Simulation summary

| Crystal | Space group | Case | Theory | Remark | Result |
|---|---|---|---|---|---|
| stannite Cu₂ZnSiTe₄ | I4̄2m, no. 121 | temperature: 300, mass of: Zn, mass: 112.4 | Boltzmann equation in r²SCAN+rVV10, with Zn's mass set to 112.4 | - | mean lattice thermal conductivity at 300 K by the Boltzmann equation in r2SCAN, with one element's mass changed 7.86 W/(m K); lattice thermal conductivity in its best direction at 300 K by the Boltzmann equation in r2SCAN, with one element's mass changed 8.20 W/(m K); lattice thermal conductivity in its worst direction at 300 K by the Boltzmann equation in r2SCAN, with one element's mass changed 7.19 W/(m K); ratio of the best direction's lattice thermal conductivity to the worst's at 300 K by the Boltzmann equation in r2SCAN, with one element's mass changed 1.14; mean lattice thermal conductivity with one isotope of each element at 300 K by the Boltzmann equation in r2SCAN, with one element's mass changed 8.09 W/(m K); mean width of the phonons, as a share of their frequency, at 300 K by the Boltzmann equation in r2SCAN, with one element's mass changed 1.20 % |
| Ga₃AlSb₄ | P4̄3m, no. 215 | temperature: 300, mass of: Sb, mass: 74.9 | Boltzmann equation in r²SCAN, with Sb's mass set to 74.9 | - | mean lattice thermal conductivity at 300 K by the Boltzmann equation in r2SCAN, with one element's mass changed 26.94 W/(m K); lattice thermal conductivity in its best direction at 300 K by the Boltzmann equation in r2SCAN, with one element's mass changed 26.94 W/(m K); lattice thermal conductivity in its worst direction at 300 K by the Boltzmann equation in r2SCAN, with one element's mass changed 26.94 W/(m K); ratio of the best direction's lattice thermal conductivity to the worst's at 300 K by the Boltzmann equation in r2SCAN, with one element's mass changed 1.00; mean lattice thermal conductivity with one isotope of each element at 300 K by the Boltzmann equation in r2SCAN, with one element's mass changed 27.51 W/(m K); mean width of the phonons, as a share of their frequency, at 300 K by the Boltzmann equation in r2SCAN, with one element's mass changed 0.52 % |
| Hg₂Sn₂Sb₃P | C2, no. 5 | temperature: 300, mass of: Hg, mass: 112.4 | Boltzmann equation in r²SCAN+rVV10, with Hg's mass set to 112.4 | without scattering by electrons; metallic, and in good metals electrons carry most of the heat; the lattice part leaves out scattering by electrons, so may be too high | mean lattice thermal conductivity at 300 K by the Boltzmann equation in r2SCAN, with one element's mass changed 1.00 W/(m K); lattice thermal conductivity in its best direction at 300 K by the Boltzmann equation in r2SCAN, with one element's mass changed 1.05 W/(m K); lattice thermal conductivity in its worst direction at 300 K by the Boltzmann equation in r2SCAN, with one element's mass changed 0.91 W/(m K); ratio of the best direction's lattice thermal conductivity to the worst's at 300 K by the Boltzmann equation in r2SCAN, with one element's mass changed 1.15; mean lattice thermal conductivity with one isotope of each element at 300 K by the Boltzmann equation in r2SCAN, with one element's mass changed 1.00 W/(m K); lattice thermal conductivity along a at 300 K by the Boltzmann equation in r2SCAN, with one element's mass changed 0.99 W/(m K) |
| BeCdGe₂P₄ | I4̄, no. 82 | temperature: 300, mass of: Cd, mass: 72.6 | Boltzmann equation in r²SCAN+rVV10, with Cd's mass set to 72.6 | - | mean lattice thermal conductivity at 300 K by the Boltzmann equation in r2SCAN, with one element's mass changed 27.64 W/(m K); lattice thermal conductivity in its best direction at 300 K by the Boltzmann equation in r2SCAN, with one element's mass changed 28.70 W/(m K); lattice thermal conductivity in its worst direction at 300 K by the Boltzmann equation in r2SCAN, with one element's mass changed 25.53 W/(m K); ratio of the best direction's lattice thermal conductivity to the worst's at 300 K by the Boltzmann equation in r2SCAN, with one element's mass changed 1.12; mean lattice thermal conductivity with one isotope of each element at 300 K by the Boltzmann equation in r2SCAN, with one element's mass changed 29.64 W/(m K); mean width of the phonons, as a share of their frequency, at 300 K by the Boltzmann equation in r2SCAN, with one element's mass changed 0.45 % |
| CsY(SeO₃)₂ | Pa3̄, no. 205 | temperature: 300, mass of: Cs, mass: 39.1 | Boltzmann equation in r²SCAN, with Cs's mass set to 39.1 | - | mean lattice thermal conductivity at 300 K by the Boltzmann equation in r2SCAN, with one element's mass changed 1.01 W/(m K); lattice thermal conductivity in its best direction at 300 K by the Boltzmann equation in r2SCAN, with one element's mass changed 1.01 W/(m K); lattice thermal conductivity in its worst direction at 300 K by the Boltzmann equation in r2SCAN, with one element's mass changed 1.01 W/(m K); ratio of the best direction's lattice thermal conductivity to the worst's at 300 K by the Boltzmann equation in r2SCAN, with one element's mass changed 1.00; mean lattice thermal conductivity with one isotope of each element at 300 K by the Boltzmann equation in r2SCAN, with one element's mass changed 1.02 W/(m K); mean width of the phonons, as a share of their frequency, at 300 K by the Boltzmann equation in r2SCAN, with one element's mass changed 4.35 % |
| SrPt₃O₆ | Cmmm, no. 65 | temperature: 300, mass of: Pt, mass: 106.4 | Boltzmann equation in r²SCAN, with Pt's mass set to 106.4 | - | mean lattice thermal conductivity at 300 K by the Boltzmann equation in r2SCAN, with one element's mass changed 36.65 W/(m K); lattice thermal conductivity in its best direction at 300 K by the Boltzmann equation in r2SCAN, with one element's mass changed 42.76 W/(m K); lattice thermal conductivity in its worst direction at 300 K by the Boltzmann equation in r2SCAN, with one element's mass changed 32.96 W/(m K); ratio of the best direction's lattice thermal conductivity to the worst's at 300 K by the Boltzmann equation in r2SCAN, with one element's mass changed 1.30; mean lattice thermal conductivity with one isotope of each element at 300 K by the Boltzmann equation in r2SCAN, with one element's mass changed 37.00 W/(m K); mean width of the phonons, as a share of their frequency, at 300 K by the Boltzmann equation in r2SCAN, with one element's mass changed 0.55 % |
| LaOI | P4/nmm, no. 129 | temperature: 300, mass of: I, mass: 66.4 | Boltzmann equation in r²SCAN+rVV10, with I's mass set to 66.4 | - | mean lattice thermal conductivity at 300 K by the Boltzmann equation in r2SCAN, with one element's mass changed 7.64 W/(m K); lattice thermal conductivity in its best direction at 300 K by the Boltzmann equation in r2SCAN, with one element's mass changed 10.91 W/(m K); lattice thermal conductivity in its worst direction at 300 K by the Boltzmann equation in r2SCAN, with one element's mass changed 1.12 W/(m K); ratio of the best direction's lattice thermal conductivity to the worst's at 300 K by the Boltzmann equation in r2SCAN, with one element's mass changed 9.78; mean lattice thermal conductivity with one isotope of each element at 300 K by the Boltzmann equation in r2SCAN, with one element's mass changed 7.65 W/(m K); mean width of the phonons, as a share of their frequency, at 300 K by the Boltzmann equation in r2SCAN, with one element's mass changed 1.49 % |
| BaMg₂Sb₂ | P3̄m1, no. 164 | temperature: 300, mass of: Ba, mass: 24.3 | Boltzmann equation in r²SCAN+rVV10, with Ba's mass set to 24.3 | - | mean lattice thermal conductivity at 300 K by the Boltzmann equation in r2SCAN, with one element's mass changed 6.47 W/(m K); lattice thermal conductivity in its best direction at 300 K by the Boltzmann equation in r2SCAN, with one element's mass changed 7.00 W/(m K); lattice thermal conductivity in its worst direction at 300 K by the Boltzmann equation in r2SCAN, with one element's mass changed 5.40 W/(m K); ratio of the best direction's lattice thermal conductivity to the worst's at 300 K by the Boltzmann equation in r2SCAN, with one element's mass changed 1.30; mean lattice thermal conductivity with one isotope of each element at 300 K by the Boltzmann equation in r2SCAN, with one element's mass changed 6.57 W/(m K); mean width of the phonons, as a share of their frequency, at 300 K by the Boltzmann equation in r2SCAN, with one element's mass changed 1.13 % |
| MgGeP2 | I-42d | temperature: 300, grain: 20, mass of: Ge, mass: 118.7 | Boltzmann equation in r²SCAN, with Ge's mass set to 118.7 | - | mean lattice thermal conductivity at 300 K by the Boltzmann equation in r2SCAN, with one element's mass changed 19.94 W/(m K); lattice thermal conductivity in its best direction at 300 K by the Boltzmann equation in r2SCAN, with one element's mass changed 22.16 W/(m K); lattice thermal conductivity in its worst direction at 300 K by the Boltzmann equation in r2SCAN, with one element's mass changed 18.83 W/(m K); ratio of the best direction's lattice thermal conductivity to the worst's at 300 K by the Boltzmann equation in r2SCAN, with one element's mass changed 1.18; mean lattice thermal conductivity with one isotope of each element at 300 K by the Boltzmann equation in r2SCAN, with one element's mass changed 21.69 W/(m K); mean width of the phonons, as a share of their frequency, at 300 K by the Boltzmann equation in r2SCAN, with one element's mass changed 0.70 % |
| AgMg₂GaS₄ | I4̄2m, no. 121 | temperature: 300, mass of: Mg, mass: 9.0 | Boltzmann equation in r²SCAN, with Mg's mass set to 9 | - | mean lattice thermal conductivity at 300 K by the Boltzmann equation in r2SCAN, with one element's mass changed 3.36 W/(m K); lattice thermal conductivity in its best direction at 300 K by the Boltzmann equation in r2SCAN, with one element's mass changed 3.57 W/(m K); lattice thermal conductivity in its worst direction at 300 K by the Boltzmann equation in r2SCAN, with one element's mass changed 2.93 W/(m K); ratio of the best direction's lattice thermal conductivity to the worst's at 300 K by the Boltzmann equation in r2SCAN, with one element's mass changed 1.22; mean lattice thermal conductivity with one isotope of each element at 300 K by the Boltzmann equation in r2SCAN, with one element's mass changed 3.42 W/(m K); mean width of the phonons, as a share of their frequency, at 300 K by the Boltzmann equation in r2SCAN, with one element's mass changed 1.82 % |
| NaCuTiS3 | Pnma | temperature: 300, mass of: Na, mass: 204.4 | Boltzmann equation in r²SCAN+rVV10, with Na's mass set to 204.4 | - | mean lattice thermal conductivity at 300 K by the Boltzmann equation in r2SCAN, with one element's mass changed 1.23 W/(m K); lattice thermal conductivity in its best direction at 300 K by the Boltzmann equation in r2SCAN, with one element's mass changed 2.43 W/(m K); lattice thermal conductivity in its worst direction at 300 K by the Boltzmann equation in r2SCAN, with one element's mass changed 0.54 W/(m K); ratio of the best direction's lattice thermal conductivity to the worst's at 300 K by the Boltzmann equation in r2SCAN, with one element's mass changed 4.49; mean lattice thermal conductivity with one isotope of each element at 300 K by the Boltzmann equation in r2SCAN, with one element's mass changed 1.24 W/(m K); mean width of the phonons, as a share of their frequency, at 300 K by the Boltzmann equation in r2SCAN, with one element's mass changed 5.20 % |
| SbO2F | Cc | temperature: 300, mass of: Sb, mass: 20.0 | Boltzmann equation in r²SCAN, with Sb's mass set to 20 | - | mean lattice thermal conductivity at 300 K by the Boltzmann equation in r2SCAN, with one element's mass changed 14.26 W/(m K); lattice thermal conductivity in its best direction at 300 K by the Boltzmann equation in r2SCAN, with one element's mass changed 20.12 W/(m K); lattice thermal conductivity in its worst direction at 300 K by the Boltzmann equation in r2SCAN, with one element's mass changed 10.81 W/(m K); ratio of the best direction's lattice thermal conductivity to the worst's at 300 K by the Boltzmann equation in r2SCAN, with one element's mass changed 1.86; mean lattice thermal conductivity with one isotope of each element at 300 K by the Boltzmann equation in r2SCAN, with one element's mass changed 14.28 W/(m K); mean width of the phonons, as a share of their frequency, at 300 K by the Boltzmann equation in r2SCAN, with one element's mass changed 1.40 % |
| Gd₃ZnAlS₇ | P6₃, no. 173 | temperature: 300, mass of: Zn, mass: 16.0 | Boltzmann equation in r²SCAN, with Zn's mass set to 16 | without scattering by spins | mean lattice thermal conductivity at 300 K by the Boltzmann equation in r2SCAN, with one element's mass changed 1.55 W/(m K); lattice thermal conductivity in its best direction at 300 K by the Boltzmann equation in r2SCAN, with one element's mass changed 2.05 W/(m K); lattice thermal conductivity in its worst direction at 300 K by the Boltzmann equation in r2SCAN, with one element's mass changed 1.30 W/(m K); ratio of the best direction's lattice thermal conductivity to the worst's at 300 K by the Boltzmann equation in r2SCAN, with one element's mass changed 1.57; mean lattice thermal conductivity with one isotope of each element at 300 K by the Boltzmann equation in r2SCAN, with one element's mass changed 1.58 W/(m K); lattice thermal conductivity along a at 300 K by the Boltzmann equation in r2SCAN, with one element's mass changed 1.30 W/(m K) |
| MgZnTeSe | R3m | temperature: 300, mass of: Mg, mass: 65.4 | Boltzmann equation in r²SCAN, with Mg's mass set to 65.4 | - | mean lattice thermal conductivity at 300 K by the Boltzmann equation in r2SCAN, with one element's mass changed 11.91 W/(m K); lattice thermal conductivity in its best direction at 300 K by the Boltzmann equation in r2SCAN, with one element's mass changed 13.05 W/(m K); lattice thermal conductivity in its worst direction at 300 K by the Boltzmann equation in r2SCAN, with one element's mass changed 9.63 W/(m K); ratio of the best direction's lattice thermal conductivity to the worst's at 300 K by the Boltzmann equation in r2SCAN, with one element's mass changed 1.36; mean lattice thermal conductivity with one isotope of each element at 300 K by the Boltzmann equation in r2SCAN, with one element's mass changed 12.45 W/(m K); mean width of the phonons, as a share of their frequency, at 300 K by the Boltzmann equation in r2SCAN, with one element's mass changed 0.89 % |
| BaTi2O5 | C2 | temperature: 300, mass of: Ba, mass: 226.0 | Boltzmann equation in r²SCAN, with Ba's mass set to 226 | - | mean lattice thermal conductivity at 300 K by the Boltzmann equation in r2SCAN, with one element's mass changed 2.63 W/(m K); lattice thermal conductivity in its best direction at 300 K by the Boltzmann equation in r2SCAN, with one element's mass changed 3.03 W/(m K); lattice thermal conductivity in its worst direction at 300 K by the Boltzmann equation in r2SCAN, with one element's mass changed 2.21 W/(m K); ratio of the best direction's lattice thermal conductivity to the worst's at 300 K by the Boltzmann equation in r2SCAN, with one element's mass changed 1.37; mean lattice thermal conductivity with one isotope of each element at 300 K by the Boltzmann equation in r2SCAN, with one element's mass changed 2.63 W/(m K); mean width of the phonons, as a share of their frequency, at 300 K by the Boltzmann equation in r2SCAN, with one element's mass changed 3.72 % |
| Ruddlesden-Popper Ba2SnO4 | I4/mmm | temperature: 300, mass of: Ba, mass: 24.0 | Boltzmann equation in r²SCAN, with Ba's mass set to 24 | - | mean lattice thermal conductivity at 300 K by the Boltzmann equation in r2SCAN, with one element's mass changed 8.68 W/(m K); lattice thermal conductivity in its best direction at 300 K by the Boltzmann equation in r2SCAN, with one element's mass changed 9.82 W/(m K); lattice thermal conductivity in its worst direction at 300 K by the Boltzmann equation in r2SCAN, with one element's mass changed 6.41 W/(m K); ratio of the best direction's lattice thermal conductivity to the worst's at 300 K by the Boltzmann equation in r2SCAN, with one element's mass changed 1.53; mean lattice thermal conductivity with one isotope of each element at 300 K by the Boltzmann equation in r2SCAN, with one element's mass changed 8.75 W/(m K); mean width of the phonons, as a share of their frequency, at 300 K by the Boltzmann equation in r2SCAN, with one element's mass changed 1.91 % |